Relaxed structures from a DFT study of an adatom of Al on the S face on free-standing monolayer MoSSe (Janus 2H)

They can include metastable forms and reference structures, such as a clean host or a free molecule. Learned potentials proposed many of the starting structures, and made any amorphous part.

A slab (AlMo36S36Se36, charge +1), relaxed in HSE06:
109
Lattice="19.289 0 0 -9.6445 16.7047 0 0 0 19" pbc="T T F"
Se 3.214 1.86 6.924
Se 6.43 1.857 6.91
Se 9.645 1.857 6.911
Se 12.861 1.86 6.924
Se -1.607 4.632 6.935
Se 1.611 4.638 6.924
Se 4.823 4.64 6.912
Se 8.038 4.641 6.907
Se 11.252 4.641 6.912
Se 14.464 4.638 6.924
Se -3.215 7.419 6.917
Se 0.001 7.419 6.917
Se 3.216 7.424 6.911
Se 6.431 7.424 6.907
Se 9.644 7.424 6.906
Se 12.859 7.424 6.91
Se -4.823 10.208 6.91
Se -1.607 10.206 6.911
Se 1.609 10.208 6.91
Se 4.823 10.208 6.911
Se 8.037 10.208 6.911
Se 11.251 10.208 6.91
Se -6.433 12.994 6.916
Se -3.216 12.994 6.911
Se 0.003 12.994 6.911
Se 3.22 12.995 6.917
Se 6.434 12.991 6.924
Se 9.642 12.991 6.923
Se -8.044 15.781 6.935
Se -4.826 15.78 6.917
Se -1.607 15.778 6.91
Se 1.612 15.78 6.917
Se 4.831 15.781 6.936
Se 0.001 1.856 6.954
Se 16.076 1.857 6.955
Se 8.038 15.778 6.954
Mo 3.217 0.004 8.609
Mo 6.431 0.002 8.595
Mo 9.644 0.002 8.595
Mo 12.858 0.004 8.609
Mo -1.606 2.793 8.634
Mo 1.625 2.794 8.616
Mo 4.828 2.787 8.6
Mo 8.037 2.786 8.592
Mo 11.247 2.786 8.6
Mo 14.451 2.795 8.616
Mo 0.005 5.569 8.609
Mo 3.22 5.572 8.6
Mo 6.432 5.569 8.592
Mo 9.643 5.569 8.592
Mo 12.855 5.572 8.599
Mo 16.07 5.569 8.609
Mo -4.824 8.353 8.595
Mo -1.607 8.351 8.597
Mo 1.61 8.353 8.595
Mo 4.824 8.351 8.593
Mo 8.037 8.35 8.592
Mo 11.25 8.351 8.592
Mo -6.43 11.134 8.595
Mo -3.215 11.136 8.593
Mo 0.001 11.136 8.593
Mo 3.216 11.135 8.595
Mo 6.429 11.13 8.6
Mo 9.646 11.13 8.599
Mo -4.823 13.921 8.597
Mo -1.607 13.921 8.593
Mo 1.609 13.921 8.597
Mo 4.825 13.917 8.609
Mo 8.038 13.901 8.615
Mo 11.251 13.916 8.608
Mo -9.637 16.701 8.634
Mo 6.424 16.701 8.634
S 0.015 1.864 10.148
S 3.236 1.862 10.125
S 6.437 1.858 10.112
S 9.638 1.858 10.112
S 12.839 1.862 10.124
S 16.062 1.865 10.148
S 4.831 4.645 10.113
S 8.038 4.642 10.108
S 11.244 4.645 10.113
S -1.607 4.661 10.134
S 1.623 4.656 10.125
S 14.452 4.656 10.124
S -3.218 7.432 10.115
S 0.003 7.431 10.116
S 3.22 7.429 10.112
S 6.432 7.423 10.108
S 9.643 7.423 10.108
S 12.855 7.43 10.112
S -4.822 10.209 10.11
S -1.607 10.21 10.109
S 1.607 10.209 10.11
S 4.821 10.202 10.112
S 8.038 10.198 10.113
S 11.254 10.202 10.111
S -6.425 12.986 10.115
S -3.213 12.992 10.109
S -0.001 12.992 10.11
S 3.211 12.987 10.116
S 6.425 12.972 10.124
S 9.651 12.972 10.124
S -8.019 15.766 10.134
S -4.815 15.776 10.115
S -1.607 15.777 10.11
S 1.6 15.776 10.116
S 4.805 15.767 10.134
S 8.039 15.76 10.147
Al 17.676 0.918 12.094

A slab (AlMo36S36Se36, net moment 1 μB), relaxed in HSE06:
109
Lattice="19.289 0 0 -9.6445 16.7047 0 0 0 19" pbc="T T F"
Se 3.219 1.858 7.015
Se 6.431 1.855 6.997
Se 9.645 1.856 6.988
Se 12.858 1.856 6.997
Se 16.07 1.858 7.015
Se -1.61 4.633 7.012
Se 1.61 4.633 7.012
Se 4.823 4.641 6.997
Se 8.037 4.64 6.986
Se 11.252 4.64 6.986
Se 14.466 4.641 6.997
Se -3.215 7.424 6.991
Se 0 7.419 6.997
Se 3.215 7.424 6.991
Se 6.43 7.424 6.988
Se 9.645 7.424 6.986
Se 12.859 7.424 6.988
Se -4.822 10.208 6.991
Se -1.608 10.208 6.989
Se 1.608 10.208 6.989
Se 4.822 10.208 6.991
Se 8.036 10.207 6.997
Se 11.252 10.207 6.997
Se -6.436 12.993 7.012
Se -3.219 12.994 6.997
Se 0 12.992 6.989
Se 3.219 12.994 6.997
Se 6.436 12.993 7.012
Se 9.644 12.988 7.015
Se -4.826 15.781 7.012
Se -1.607 15.776 6.991
Se 1.608 15.776 6.991
Se 4.826 15.781 7.012
Se 0 1.849 7.054
Se -8.042 15.779 7.054
Se 8.042 15.779 7.053
Mo 3.242 0.023 8.708
Mo 9.645 0 8.672
Mo 16.047 0.023 8.708
Mo 1.642 2.795 8.708
Mo 4.833 2.79 8.687
Mo 8.041 2.786 8.671
Mo 11.248 2.786 8.671
Mo 14.456 2.79 8.688
Mo 17.648 2.794 8.708
Mo -3.219 5.577 8.681
Mo 0 5.571 8.689
Mo 3.219 5.577 8.68
Mo 6.434 5.57 8.671
Mo 9.645 5.568 8.668
Mo 12.855 5.57 8.671
Mo 8.038 8.347 8.671
Mo 11.251 8.347 8.671
Mo -4.823 8.352 8.672
Mo -1.608 8.354 8.673
Mo 1.608 8.354 8.673
Mo 4.823 8.352 8.672
Mo -6.424 11.128 8.681
Mo -3.213 11.134 8.673
Mo 0 11.136 8.671
Mo 3.213 11.134 8.673
Mo 6.424 11.128 8.68
Mo 9.644 11.124 8.687
Mo -4.819 13.918 8.688
Mo -1.605 13.919 8.673
Mo 1.605 13.92 8.672
Mo 4.819 13.918 8.688
Mo 8.044 13.886 8.708
Mo 11.244 13.886 8.708
Mo -9.645 16.703 8.741
Mo -3.205 16.702 8.68
Mo 3.205 16.703 8.68
S 0 1.9 10.229
S 3.249 1.874 10.222
S 6.447 1.858 10.192
S 9.645 1.858 10.186
S 12.842 1.858 10.193
S 16.041 1.874 10.222
S 8.041 4.642 10.185
S 11.248 4.642 10.185
S -1.62 4.662 10.205
S 1.62 4.662 10.205
S 4.833 4.653 10.192
S 14.456 4.653 10.193
S -3.217 7.433 10.19
S 0 7.434 10.191
S 3.217 7.433 10.19
S 6.432 7.423 10.186
S 9.644 7.42 10.185
S 12.857 7.423 10.186
S -4.816 10.202 10.19
S -1.606 10.209 10.187
S 1.606 10.209 10.187
S 4.816 10.202 10.19
S 8.031 10.192 10.193
S 11.258 10.192 10.193
S -6.417 12.97 10.205
S -3.206 12.987 10.191
S 0 12.99 10.187
S 3.206 12.987 10.191
S 6.416 12.97 10.204
S 9.644 12.954 10.221
S -7.997 15.753 10.229
S -4.796 15.775 10.205
S -1.599 15.773 10.19
S 1.599 15.773 10.19
S 4.796 15.775 10.205
S 7.997 15.753 10.229
Al 0.001 0 12.014

A slab (AlMo36S36Se36, net moment 1 μB), relaxed in HSE06:
109
Lattice="19.289 0 0 -9.6445 16.7047 0 0 0 19" pbc="T T F"
Se 0.002 1.859 7.019
Se 3.222 1.855 6.982
Se 6.432 1.856 6.966
Se 9.643 1.856 6.966
Se 12.854 1.855 6.981
Se 16.076 1.858 7.02
Se -1.607 4.633 6.989
Se 1.613 4.634 6.982
Se 4.823 4.641 6.969
Se 8.037 4.643 6.963
Se 11.251 4.64 6.968
Se 14.463 4.633 6.981
Se -3.216 7.418 6.971
Se 0.001 7.418 6.971
Se 3.217 7.425 6.966
Se 6.431 7.428 6.962
Se 9.643 7.428 6.962
Se 12.857 7.424 6.965
Se -4.822 10.205 6.963
Se -1.607 10.202 6.963
Se 1.607 10.205 6.963
Se 4.824 10.213 6.965
Se 8.037 10.218 6.97
Se 11.25 10.213 6.965
Se -6.428 12.99 6.974
Se -3.214 12.987 6.962
Se -0.001 12.987 6.962
Se 3.214 12.99 6.973
Se 6.435 13.007 6.983
Se 9.639 13.007 6.984
Se -8.013 15.77 6.972
Se -4.813 15.774 6.97
Se -1.607 15.772 6.962
Se 1.599 15.774 6.97
Se 4.798 15.769 6.97
Se 8.037 15.821 7.043
Mo 8.037 2.787 8.646
Mo 6.432 5.573 8.646
Mo 9.642 5.573 8.646
Mo -4.824 8.353 8.648
Mo 1.609 8.353 8.649
Mo 4.825 8.355 8.646
Mo 8.037 8.355 8.646
Mo 11.249 8.355 8.646
Mo -6.425 11.131 8.649
Mo -3.214 11.132 8.645
Mo -0.001 11.132 8.645
Mo 3.21 11.131 8.649
Mo -1.607 13.915 8.645
Mo 1.598 13.915 8.65
Mo -3.205 16.701 8.649
Mo -0.009 16.701 8.648
Mo -1.603 2.815 8.695
Mo 1.637 2.795 8.675
Mo 4.834 2.785 8.655
Mo 11.242 2.785 8.654
Mo 14.438 2.794 8.673
Mo -3.217 5.572 8.664
Mo 0.003 5.573 8.664
Mo 3.222 5.575 8.655
Mo 12.853 5.575 8.653
Mo -1.607 8.351 8.65
Mo 6.425 11.139 8.654
Mo 9.649 11.139 8.654
Mo -8.025 13.918 8.666
Mo -4.812 13.915 8.65
Mo 4.811 13.917 8.666
Mo 8.037 13.905 8.674
Mo -9.535 16.696 8.7
Mo -6.405 16.694 8.665
Mo 3.191 16.694 8.664
Mo 6.319 16.691 8.701
S 0.021 1.878 10.208
S 3.247 1.855 10.178
S 6.44 1.855 10.165
S 9.635 1.855 10.165
S 12.829 1.855 10.177
S 16.057 1.879 10.205
S 4.832 4.646 10.166
S 8.037 4.644 10.161
S 11.243 4.646 10.165
S -1.607 4.673 10.194
S 1.625 4.659 10.178
S 14.45 4.658 10.177
S -3.218 7.433 10.17
S 0.003 7.434 10.17
S 3.22 7.432 10.165
S 6.432 7.428 10.162
S 9.642 7.428 10.161
S 12.854 7.431 10.164
S -4.819 10.206 10.164
S -1.608 10.207 10.163
S 1.604 10.206 10.164
S 4.819 10.206 10.165
S 8.037 10.207 10.164
S 11.255 10.205 10.165
S -6.414 12.979 10.169
S -3.208 12.985 10.164
S -0.006 12.985 10.164
S 3.2 12.979 10.169
S 6.422 12.982 10.179
S 9.653 12.981 10.179
S -7.97 15.749 10.219
S 4.754 15.747 10.22
S -4.796 15.767 10.172
S -1.607 15.769 10.165
S 1.582 15.767 10.171
S 8.038 15.797 10.173
Al 17.67 0.844 12.038

A slab (AlMo36S36Se36, charge -1), relaxed in r2SCAN+rVV10:
109
Lattice="19.4219 0 0 -9.7109 16.8198 0 0 0 19" pbc="T T F"
Se 6.475 1.869 7.047
Se 9.711 1.868 7.038
Se 12.946 1.869 7.047
Se 4.856 4.672 7.047
Se 8.092 4.671 7.037
Se 11.329 4.671 7.037
Se 14.565 4.672 7.047
Se -3.237 7.474 7.043
Se 0 7.469 7.048
Se 3.237 7.473 7.044
Se 6.474 7.474 7.039
Se 9.711 7.474 7.037
Se 12.947 7.474 7.038
Se -4.856 10.278 7.043
Se -1.619 10.277 7.042
Se 1.619 10.277 7.042
Se 4.856 10.278 7.044
Se 8.092 10.276 7.047
Se 11.329 10.276 7.047
Se -3.241 13.084 7.048
Se 0 13.082 7.042
Se 3.241 13.084 7.048
Se -1.62 15.885 7.044
Se 1.619 15.885 7.044
Se -0.001 1.863 7.102
Se 3.241 1.87 7.064
Se 16.181 1.87 7.064
Se -1.621 4.665 7.063
Se 1.62 4.664 7.064
Se -6.481 13.082 7.063
Se 6.481 13.083 7.064
Se 9.711 13.076 7.064
Se -8.097 15.887 7.101
Se -4.861 15.89 7.064
Se 4.86 15.89 7.063
Se 8.097 15.887 7.101
Mo 6.482 0.001 8.738
Mo 9.71 0.002 8.729
Mo 12.939 0.001 8.738
Mo 4.866 2.809 8.744
Mo 8.097 2.804 8.728
Mo 11.324 2.805 8.728
Mo 14.555 2.809 8.743
Mo -0.001 5.609 8.746
Mo 3.243 5.611 8.739
Mo 6.478 5.609 8.728
Mo 9.711 5.606 8.725
Mo 12.943 5.609 8.728
Mo 16.178 5.612 8.738
Mo -1.618 8.409 8.731
Mo 1.618 8.41 8.731
Mo 4.858 8.407 8.73
Mo 8.092 8.404 8.728
Mo 11.33 8.403 8.728
Mo 14.564 8.408 8.729
Mo -3.236 11.212 8.731
Mo 0 11.212 8.729
Mo 3.235 11.212 8.731
Mo 6.472 11.204 8.738
Mo 9.71 11.199 8.743
Mo 12.95 11.204 8.738
Mo -4.853 14.013 8.745
Mo -1.618 14.015 8.731
Mo 1.618 14.014 8.731
Mo 4.852 14.014 8.745
Mo 0 -0.002 8.79
Mo 3.256 0.024 8.763
Mo 16.164 0.023 8.763
Mo 1.649 2.807 8.764
Mo 17.772 2.808 8.763
Mo 8.104 13.986 8.763
Mo 11.319 13.986 8.763
S 9.711 1.871 10.248
S 8.096 4.673 10.246
S 11.326 4.673 10.246
S 6.476 7.473 10.248
S 9.711 7.47 10.246
S 12.945 7.473 10.247
S -1.618 10.278 10.248
S 1.617 10.278 10.249
S 0 13.08 10.248
S -0.001 1.91 10.291
S 3.269 1.887 10.284
S 6.49 1.873 10.255
S 12.931 1.873 10.254
S 16.152 1.887 10.283
S -1.631 4.691 10.265
S 1.629 4.69 10.265
S 4.868 4.682 10.255
S 14.553 4.682 10.254
S -3.24 7.482 10.251
S 0 7.483 10.254
S 3.239 7.481 10.251
S -4.851 10.272 10.251
S 4.85 10.272 10.251
S 8.089 10.261 10.255
S 11.333 10.261 10.254
S 9.711 13.043 10.283
S -6.463 13.061 10.265
S -3.23 13.077 10.253
S 3.23 13.077 10.254
S 6.463 13.062 10.264
S -8.056 15.863 10.291
S -4.834 15.885 10.264
S -1.611 15.883 10.251
S 1.611 15.883 10.251
S 4.833 15.885 10.264
S 8.055 15.864 10.291
Al 9.709 16.817 11.963

A slab (AlMo36S36Se36, charge -1, net moment 2 μB), relaxed in r2SCAN+rVV10:
109
Lattice="19.4219 0 0 -9.7109 16.8198 0 0 0 19" pbc="T T F"
Se 3.241 1.87 7.042
Se 6.476 1.868 7.027
Se 9.711 1.868 7.027
Se 12.946 1.87 7.041
Se 1.622 4.673 7.042
Se 4.858 4.672 7.028
Se 8.094 4.673 7.021
Se 11.33 4.673 7.027
Se 14.565 4.674 7.041
Se -3.235 7.472 7.036
Se 0.001 7.472 7.036
Se 3.238 7.476 7.027
Se 6.476 7.475 7.021
Se 9.712 7.475 7.021
Se 12.949 7.476 7.027
Se -4.854 10.279 7.026
Se -1.617 10.278 7.027
Se 1.619 10.279 7.026
Se 4.856 10.278 7.027
Se 8.094 10.278 7.027
Se 11.331 10.278 7.027
Se -6.475 13.084 7.036
Se -3.237 13.082 7.027
Se 0.002 13.082 7.027
Se 3.241 13.083 7.036
Se 6.475 13.079 7.041
Se 9.713 13.079 7.041
Se -4.857 15.886 7.037
Se -1.617 15.885 7.026
Se 1.622 15.886 7.036
Se 0 1.868 7.088
Se 16.188 1.868 7.087
Se -1.617 4.667 7.058
Se -8.095 15.888 7.058
Se 4.861 15.888 7.057
Se 8.094 15.886 7.087
Mo 3.246 0.001 8.735
Mo 12.942 0 8.733
Mo 1.652 2.822 8.737
Mo 4.865 2.807 8.721
Mo 8.094 2.807 8.712
Mo 11.322 2.808 8.72
Mo 14.535 2.822 8.736
Mo -3.241 5.612 8.734
Mo 0.006 5.612 8.734
Mo 3.246 5.612 8.721
Mo 6.478 5.608 8.711
Mo 9.71 5.607 8.711
Mo 12.942 5.611 8.72
Mo -4.855 8.415 8.716
Mo -1.617 8.414 8.72
Mo 1.621 8.414 8.717
Mo 4.86 8.408 8.712
Mo 8.094 8.408 8.711
Mo 11.328 8.408 8.712
Mo -6.469 11.21 8.716
Mo -3.235 11.213 8.714
Mo 0.001 11.213 8.714
Mo 3.235 11.21 8.716
Mo 6.474 11.203 8.72
Mo 9.713 11.204 8.72
Mo -8.089 14.01 8.735
Mo -4.85 14.014 8.72
Mo -1.617 14.016 8.714
Mo 1.616 14.014 8.719
Mo 4.854 14.01 8.734
Mo 8.094 13.979 8.736
Mo -3.231 16.818 8.717
Mo -0.003 16.818 8.716
Mo -1.618 2.832 8.768
Mo -9.686 16.805 8.768
Mo 6.452 16.806 8.767
S 6.484 1.869 10.235
S 9.704 1.869 10.234
S 12.922 1.875 10.249
S 4.867 4.678 10.236
S 8.094 4.675 10.231
S 11.321 4.678 10.235
S 14.548 4.693 10.249
S -3.24 7.488 10.241
S 0.005 7.488 10.241
S 3.243 7.482 10.235
S 6.478 7.474 10.231
S 9.71 7.474 10.231
S 12.944 7.482 10.234
S -4.852 10.28 10.235
S -1.617 10.283 10.235
S 1.618 10.28 10.235
S 4.853 10.271 10.234
S 8.094 10.267 10.236
S 11.334 10.271 10.235
S -6.463 13.072 10.241
S -3.231 13.079 10.235
S -0.003 13.079 10.235
S 3.229 13.072 10.241
S 6.467 13.055 10.249
S 9.72 13.055 10.25
S -4.841 15.882 10.242
S -1.617 15.883 10.235
S 1.607 15.882 10.241
S 0.024 1.882 10.279
S 3.266 1.875 10.25
S 16.162 1.881 10.279
S -1.617 4.706 10.267
S 1.639 4.693 10.25
S -8.062 15.869 10.268
S 4.828 15.869 10.266
S 8.093 15.858 10.28
Al 17.81 0.94 11.979

A slab (AlMo36S36Se36, charge -2, net moment 1 μB), relaxed in r2SCAN+rVV10:
109
Lattice="19.4219 0 0 -9.7109 16.8198 0 0 0 19" pbc="T T F"
Se -0.008 1.858 7.13
Se 3.237 1.869 7.087
Se 6.475 1.869 7.069
Se 9.715 1.869 7.058
Se 12.951 1.873 7.068
Se 16.18 1.893 7.06
Se -1.616 4.671 7.085
Se 1.619 4.663 7.087
Se 4.856 4.672 7.069
Se 8.094 4.672 7.06
Se 11.333 4.674 7.06
Se 14.568 4.678 7.067
Se -3.232 7.478 7.064
Se 0.005 7.474 7.066
Se 3.24 7.474 7.066
Se 6.477 7.478 7.058
Se 9.715 7.477 7.06
Se 12.953 7.478 7.055
Se -4.85 10.281 7.064
Se -1.614 10.281 7.063
Se 1.625 10.28 7.064
Se 4.864 10.282 7.067
Se 8.098 10.279 7.069
Se 11.336 10.277 7.068
Se -6.473 13.083 7.085
Se -3.235 13.086 7.066
Se 0.005 13.085 7.064
Se 3.245 13.086 7.067
Se 6.482 13.085 7.091
Se 9.731 13.065 7.06
Se -8.105 15.882 7.131
Se -4.862 15.889 7.087
Se -1.618 15.888 7.066
Se 1.626 15.89 7.066
Se 4.862 15.89 7.09
Se 8.071 15.872 7.145
Mo 9.714 0.008 8.75
Mo 8.101 2.801 8.749
Mo 11.326 2.805 8.749
Mo 6.477 5.614 8.749
Mo 9.714 5.607 8.745
Mo 12.949 5.619 8.748
Mo -4.856 8.409 8.748
Mo 4.864 8.407 8.75
Mo 8.093 8.405 8.749
Mo 11.341 8.404 8.749
Mo 0.005 11.215 8.749
Mo 3.257 0.028 8.789
Mo 6.482 0.004 8.761
Mo 12.942 0.009 8.762
Mo 16.138 0.097 8.792
Mo 1.653 2.806 8.789
Mo 4.864 2.808 8.764
Mo 14.57 2.816 8.763
Mo 17.752 2.812 8.786
Mo -3.241 5.617 8.759
Mo 0.003 5.621 8.766
Mo 3.245 5.611 8.761
Mo -1.608 8.411 8.751
Mo 1.617 8.411 8.752
Mo -6.466 11.204 8.76
Mo -3.23 11.22 8.752
Mo 3.238 11.22 8.754
Mo 6.48 11.202 8.763
Mo 9.724 11.208 8.764
Mo 8.155 13.927 8.793
Mo -4.841 14.011 8.767
Mo -1.618 14.014 8.752
Mo 1.625 14.013 8.753
Mo 4.842 14.009 8.771
Mo 11.313 13.966 8.787
Mo 9.702 16.813 8.814
S -0.01 1.91 10.312
S 3.269 1.887 10.307
S 6.49 1.875 10.275
S 9.715 1.871 10.269
S 12.938 1.882 10.274
S 16.149 1.92 10.335
S -1.626 4.699 10.286
S 1.628 4.692 10.287
S 4.869 4.682 10.275
S 8.097 4.674 10.264
S 11.33 4.677 10.264
S 14.557 4.69 10.275
S -3.235 7.487 10.271
S 0.004 7.487 10.277
S 3.243 7.484 10.271
S 6.478 7.476 10.269
S 9.716 7.472 10.265
S 12.953 7.477 10.27
S -4.843 10.273 10.271
S -1.612 10.281 10.269
S 1.62 10.281 10.27
S 4.854 10.273 10.272
S 8.1 10.262 10.275
S 11.341 10.26 10.276
S 9.738 13.025 10.336
S -6.453 13.061 10.287
S -3.224 13.079 10.278
S 0.003 13.082 10.27
S 3.229 13.077 10.281
S 6.466 13.061 10.285
S -8.061 15.855 10.313
S -4.833 15.883 10.288
S -1.607 15.885 10.271
S 1.613 15.886 10.272
S 4.833 15.889 10.285
S 8.032 15.85 10.302
Al 9.657 16.789 11.945

A slab (AlMo36S36Se36, charge -2, net moment 3 μB), relaxed in r2SCAN+rVV10:
109
Lattice="19.4219 0 0 -9.7109 16.8198 0 0 0 19" pbc="T T F"
Se 16.166 1.878 7.037
Se -0.011 1.877 7.136
Se 3.242 1.862 7.089
Se 6.474 1.868 7.084
Se 9.713 1.867 7.076
Se 12.948 1.869 7.082
Se -1.621 4.661 7.099
Se 1.621 4.666 7.097
Se 4.857 4.672 7.079
Se 8.094 4.671 7.075
Se 11.33 4.671 7.074
Se 14.566 4.671 7.082
Se -3.235 7.471 7.081
Se -0.001 7.469 7.083
Se 3.238 7.472 7.079
Se 6.474 7.475 7.072
Se 9.712 7.474 7.075
Se 12.95 7.474 7.076
Se -4.856 10.28 7.08
Se -1.62 10.279 7.078
Se 1.618 10.278 7.077
Se 4.858 10.279 7.079
Se 8.092 10.277 7.08
Se 11.33 10.279 7.084
Se -6.48 13.086 7.096
Se -3.241 13.084 7.081
Se -0.001 13.082 7.078
Se 3.241 13.085 7.082
Se 6.48 13.082 7.097
Se 9.718 13.081 7.091
Se -8.11 15.896 7.129
Se -4.862 15.888 7.097
Se -1.621 15.884 7.08
Se 1.623 15.885 7.081
Se 4.863 15.892 7.098
Se 8.081 15.892 7.136
Mo 3.247 0.019 8.798
Mo 6.48 0.001 8.774
Mo 9.71 0.002 8.766
Mo 12.941 0.005 8.775
Mo 19.416 0.004 8.819
Mo 16.151 0.097 8.797
Mo 1.68 2.811 8.797
Mo 4.862 2.804 8.778
Mo 8.099 2.801 8.765
Mo 11.324 2.806 8.766
Mo 14.577 2.796 8.777
Mo 17.699 2.782 8.797
Mo 0.008 5.615 8.782
Mo 3.247 5.61 8.774
Mo 6.477 5.611 8.764
Mo 9.712 5.605 8.762
Mo 12.942 5.609 8.766
Mo 16.176 5.61 8.774
Mo -1.614 8.411 8.768
Mo 1.613 8.412 8.767
Mo 4.861 8.406 8.764
Mo 8.09 8.405 8.764
Mo 11.334 8.405 8.765
Mo 14.564 8.409 8.766
Mo -6.472 11.207 8.774
Mo -3.237 11.217 8.768
Mo -0.001 11.213 8.765
Mo 3.232 11.216 8.767
Mo 6.476 11.203 8.774
Mo 9.713 11.207 8.778
Mo -4.848 14.011 8.78
Mo -1.622 14.014 8.768
Mo 1.62 14.011 8.768
Mo 4.852 14.005 8.782
Mo 8.115 13.961 8.798
Mo 11.319 13.999 8.797
S -0.014 1.923 10.32
S 3.273 1.877 10.327
S 6.487 1.871 10.291
S 9.712 1.869 10.286
S 12.936 1.875 10.289
S -1.63 4.682 10.292
S 1.634 4.691 10.299
S 4.869 4.679 10.291
S 8.095 4.673 10.282
S 11.326 4.673 10.284
S 14.554 4.678 10.289
S -3.238 7.48 10.288
S 0 7.484 10.293
S 3.24 7.483 10.285
S 6.476 7.474 10.285
S 9.712 7.472 10.282
S 12.948 7.474 10.286
S -4.851 10.275 10.288
S -1.618 10.28 10.286
S 1.616 10.28 10.287
S 4.85 10.272 10.285
S 8.093 10.264 10.29
S 11.334 10.266 10.29
S 9.722 13.048 10.325
S -6.463 13.067 10.301
S -3.23 13.078 10.294
S -0.002 13.08 10.286
S 3.23 13.077 10.292
S 6.465 13.059 10.3
S -8.071 15.873 10.331
S -4.838 15.883 10.301
S -1.613 15.882 10.288
S 1.614 15.882 10.287
S 4.84 15.889 10.293
S 8.039 15.872 10.32
S 16.136 1.895 10.376
Al 19.345 0.048 11.963

A slab (AlMo36S36Se36, charge -2, net moment 1 μB), relaxed in r2SCAN+rVV10:
109
Lattice="19.4219 0 0 -9.7109 16.8198 0 0 0 19" pbc="T T F"
Se -0.006 1.868 7.137
Se 3.229 1.874 7.093
Se 6.473 1.868 7.069
Se 9.715 1.868 7.069
Se 12.959 1.874 7.093
Se 16.195 1.868 7.137
Se -1.617 4.667 7.129
Se 1.624 4.676 7.088
Se 4.858 4.671 7.07
Se 8.094 4.67 7.059
Se 11.33 4.672 7.07
Se 14.565 4.676 7.088
Se -3.236 7.468 7.089
Se 0.003 7.468 7.089
Se 3.239 7.474 7.071
Se 6.476 7.472 7.06
Se 9.712 7.472 7.06
Se 12.949 7.475 7.071
Se -4.853 10.277 7.064
Se -1.617 10.274 7.068
Se 1.62 10.277 7.064
Se 4.857 10.277 7.058
Se 8.094 10.276 7.057
Se 11.331 10.277 7.059
Se -6.472 13.081 7.066
Se -3.235 13.081 7.063
Se 0.002 13.08 7.063
Se 3.238 13.081 7.066
Se 6.475 13.078 7.07
Se 9.713 13.078 7.07
Se -8.095 15.885 7.086
Se -4.857 15.888 7.07
Se -1.617 15.885 7.063
Se 1.624 15.888 7.07
Se 4.862 15.885 7.086
Se 8.094 15.876 7.085
Mo 6.481 5.603 8.749
Mo 9.707 5.603 8.749
Mo 4.862 8.415 8.749
Mo 8.094 8.411 8.746
Mo 11.326 8.415 8.749
Mo 3.24 11.207 8.749
Mo 6.476 11.202 8.747
Mo 9.712 11.202 8.747
Mo 12.948 11.207 8.749
Mo -1.617 14.019 8.75
Mo -1.617 2.816 8.824
Mo 1.639 2.841 8.792
Mo 4.867 2.81 8.762
Mo 8.094 2.809 8.752
Mo 11.321 2.81 8.762
Mo 14.549 2.841 8.792
Mo 0.034 5.61 8.789
Mo 3.251 5.609 8.767
Mo 12.937 5.609 8.767
Mo 16.155 5.61 8.788
Mo -4.86 8.42 8.76
Mo -1.617 8.421 8.768
Mo 1.626 8.42 8.76
Mo -3.234 11.211 8.75
Mo 0 11.211 8.75
Mo -8.087 14.009 8.759
Mo -4.85 14.019 8.751
Mo 1.617 14.019 8.751
Mo 4.853 14.008 8.759
Mo 8.094 14.005 8.765
Mo -6.468 16.808 8.769
Mo -3.233 16.813 8.752
Mo 0 16.813 8.752
Mo 3.235 16.808 8.769
Mo 6.487 16.769 8.788
Mo 9.701 16.769 8.788
S 0.041 1.839 10.312
S 16.147 1.839 10.311
S 3.261 1.867 10.284
S 6.483 1.865 10.271
S 9.705 1.865 10.27
S 12.927 1.867 10.284
S -1.617 4.728 10.317
S 1.653 4.696 10.31
S 4.874 4.677 10.277
S 8.094 4.674 10.27
S 11.314 4.677 10.277
S 14.535 4.696 10.31
S -3.247 7.498 10.285
S 0.014 7.498 10.285
S 3.251 7.488 10.273
S 6.479 7.476 10.264
S 9.709 7.476 10.264
S 12.937 7.488 10.273
S -4.855 10.287 10.27
S -1.617 10.291 10.274
S 1.622 10.287 10.271
S 4.86 10.277 10.267
S 8.094 10.273 10.265
S 11.329 10.277 10.267
S -6.465 13.074 10.268
S -3.234 13.081 10.266
S 0 13.081 10.266
S 3.231 13.074 10.268
S 6.471 13.061 10.271
S 9.717 13.061 10.271
S 8.094 15.84 10.309
S -8.076 15.859 10.288
S -4.844 15.878 10.275
S -1.617 15.882 10.269
S 1.61 15.878 10.274
S 4.843 15.859 10.288
Al -1.617 2.803 11.943
